Calculated properties

| Crystal | Space group | Case | Functional | Result | experiment |
|---|---|---|---|---|---|
| monoclinic FeCo₄ | C2/m, #12 | +2% uniaxial strain along [100] | optB88-vdW | net magnetic moment μ 1.77 Bohr magnetons per atom | unstrained Fe0.2Co0.8 (alloy): saturation moment per atom 1.95 μB |
| ReGe2 | I4/mmm | - | PBEsol | wavenumber of the lowest-lying optical phonon at the Brillouin zone centre (negative if imaginary) 154.3 1/cm | - |
| cubic Al₃BAs₄ | P4̄3m, #215 | - | GW (G0W0@PBEsol) | calculated smallest direct gap 1.626 eV | - |
| In2GaPAs2 | Cm | - | SevenNet-l3i5 (machine-learned potential) | B_0 55 GPa | - |